- RuOs2Al2Ge3 (space group P-4n2, no. 118): DFT-HSE06 magnetic moment 0.0 μB per atom
- MgHf3S6(131) surface (space group C2/m, no. 12): r2SCAN+rVV10 work function 3.9 eV
- K3Li2Cu3Ti4O12 (space group C2/m): r2SCAN+U, of the electrons alone, at long wavelengths birefringence 0.221, refractive index 2.217
- ZnBeS2 (space group R3m, no. 160): DFT-HSE06 calculated band gap 3.9 eV
- Sc2MoAs2S2 (space group R3m): DFT-r2SCAN bulk modulus 36 GPa
- Cu3O (space group P42/nnm), temperature: 600, bands: hse06, doping: 21: Boltzmann transport at a constant relaxation time (r2SCAN's bands fitted to HSE06's, with spin-orbit coupling) Seebeck coefficient with 10²¹ electrons per cm³ at 600 K from the bands alone -87 μV/K, conductivity mass with 10²¹ electrons per cm³ at 600 K 0.71 mₑ, complexity factor with 10²¹ electrons per cm³ at 600 K 3.1, peak power factor with electrons at 600 K for 10 fs 12.4 μW/(cm K²), peak power factor with electrons at 600 K for 10 fs along the best axis 15.0 μW/(cm K²), ratio of the best axis's peak power factor with electrons at 600 K to the worst axis's at that doping 2.2
- CoAsS (space group Pca21): DFT-HSE06 calculated band gap 1.8 eV; vs expt.: band gap = 0.6 eV (cobaltite, 298 K)
- Sc5Pt2Au3PbSn2Bi2 (space group Imm2, no. 44): perturbation theory (r2SCAN) electronic permittivity, as AMSET was given it 22.1
- zircon-type ZrSiO4: Slack's formula on r2SCAN's elastic constants lattice thermal conductivity at 300 K by Slack's formula 15.5 W/(m K); vs expt.: thermal conductivity = 5.02 W/(m K) (zircon, ceramic, 298 K)
- InSn4(11-20) surface (space group P6/mmm, no. 191): DFT-r2SCAN surface energy 0.4 J/m²
- CuPd3O4 (space group Pmna), temperature: 300: Boltzmann equation in the hybrid HSE06 mean width of the phonons, as a share of their frequency, at 300 K by the Boltzmann equation in HSE06 0.40 %, share of the lattice thermal conductivity that is tunnelling between modes at 300 K by the Boltzmann equation in HSE06 0.41 %
- BiAlSiS4 (space group Ccce, no. 68): DFT-r2SCAN formation energy -0.7 eV per atom
- Cs2Te3 (space group Cmc21, no. 36): DFT-PBEsol magnetic moment 0.0 μB per atom
- BaTa2Se4 (space group Pbcm, no. 57), temperature: 600, bands: hse06, carriers: holes, doping: 19: AMSET without the carriers' screening of phonons (r2SCAN's bands fitted to HSE06's, with spin-orbit coupling) mobility of holes at 600 K by AMSET 50 cm²/(V s), mobility of holes at 600 K by AMSET along the second-best axis 73 cm²/(V s), share of polar phonons in the pure crystal's scattering of holes at 600 K 97 %, rate at which polar phonons scatter holes in the pure crystal at 600 K 76.8 per ps, mobility with 10¹⁹ holes per cm³ at 600 K by AMSET 43 cm²/(V s), conductivity with 10¹⁹ holes per cm³ at 600 K by AMSET 69 S/cm
- Ba2ZnN2 (space group I4/mmm, no. 139): DFT-HSE06 formation energy -0.4 eV per atom
- LuB2C2 (space group P4/mbm, no. 127): DFT-r2SCAN bulk modulus 193 GPa